K2Sn2O3 in I213, In substituting for Sn, 1 in 8 by DFT-PBEsol (remark: doubtful) → net spin moment of the cell 0.406 μB, largest spin moment on one atom 0.087 μB
Y2Sc2InN5 in C2/m by PBE0 → calculated widest gap near the Fermi level 2.452 eV, calculated gap between filled and empty levels 2.452 eV
Li₄NH(001) surface in I4₁/a, #88, 7.4 Å thin film by rSCAN → electron affinity 1.42 eV
Hf₂ZrC₃ in P2/m, #10 by PW91 → calculated band gap 0.00 eV
Al4SiO8 in C2/m, (001) surface, 22.3 Å film by DFT-PBE → calculated band gap 2.57 eV [lab value: bulk Al4SiO8 (mullite, Pbam): band gap = 7.7 eV (single crystal, electron energy loss)]
Ti₂MoCo₂Si₃ in Cmcm, #63 by DFT-PBEsol (remark: doubtful: it includes the strain energy of another functional's geometry) → energy of mixing from Ti3Co2Si3 and Mo3Co2Si3 in the Cmcm structure -55.98 meV/atom
Ti4NbC2N3 in R3m, O substituting for N (site 1 of 3), 8.33% O by DFT-r2SCAN → density of states within about 0.4 eV of the Fermi level 0.361 states/eV per atom
Mg₆SSe₂Te₃ in Cm, #8 by PBE+D3(BJ) → volume 29.2 Å³ per atom
β-NaBH₄ in P4₂/nmc, #137 by PET-OMat-S (machine-learned potential) → volume 9.3 Å³ per atom
Cs2O, (11-20) film, about 8 Å thick by DFT-PBE → lattice constant a 7.385 Å, lattice constant b 7.892 Å, mean distance to the nearest neighbour 2.677 Å, height between the outermost atoms 6.893 Å
IrNi₂Cu(110) surface in Pmmm, #47, 8.5 Å thin film by WC → density of states within about 0.2 eV of the Fermi level 1.527 states/eV per atom, spin polarisation near the Fermi level -21.28 %, largest spin moment on one atom 0.430 μB
BaAu5 in P6/mmm, neutral Au vacancy (6-fold site), 36-atom cell by DFT-r2SCAN → density of states within about 0.4 eV of the Fermi level 0.380 states/eV per atom
L21 VMn₂Al by SevenNet-0 (machine-learned potential) → volume 12.3 Å³ per atom
Si₂GeC in P4̄m2, #115 by DFT-PBE (remark: doubtful: the cell and its end members may not have kept one structure) → energy of mixing from SiGe and SiC in the F-43m structure 427.2 meV/atom
CuPt-ordered InGaAs₂(112̄0) surface, 8.3 Å thin film by r²SCAN+D4 (remark: doubtful: it includes the strain energy of another functional's geometry) → surface energy 0.68 J/m²
BaAgAs in P63/mmc, (11-20) surface, 9.1 Å film by DFT-PBEsol → surface energy 0.80 J/m²
zinc-blende GaP in F4̄3m, #216, neutral vacancy on the gallium sublattice (VGa), 32-atom host supercell by DFT-PBE (remark: doubtful: the moment doesn't fit the electron count, so bands are partly filled on this k-mesh) → net spin moment of the cell 1.888 μB, largest spin moment on one atom 0.174 μB
TaNbAsP(010) surface in Imm2, #44, 6.8 Å thin film by MACE-MPA-0 (machine-learned potential) → surface energy 2.10 J/m²
L10 NiPt in P4/mmm, #123, neutral platinum-on-nickel antisite (PtNi), supercell of 32 atoms, under platinum-rich conditions by DFT-PBEsol → formation energy 0.13 eV
La2Hf3CN4 in R-3m, O substituting for N (site 2 of 2), 25% O by DFT-PBEsol → lattice constant a 3.289 Å, lattice constant c 43.25 Å, mean distance from the doped site to its 3 nearest neighbours 2.247 Å, change in volume per atom -0.529 %
YScTa₂O₈ in P2, #3, neutral scandium interstitial (Scᵢ), 24-atom simulation cell, with respect to the elemental phases by DFT-PBEsol → formation energy 2.40 eV
LiZnPS4 in I-4, (100) surface, 14.3 Å film by DFT-PBE (remark: doubtful: it includes the strain energy of another functional's geometry) → surface energy 0.32 J/m²
ZrSnSSe₃ in Cm, #8, isolated sheet, 2-layer by DFT (LDA) → mean electron effective mass 0.59 electron masses
CdCl2-type CoCl2 in R-3m, sheet, 2 layers by rVV10 → mean distance to the nearest neighbour 2.455 Å, height between the outermost atoms 8.399 Å, mean spacing of the layers 5.710 Å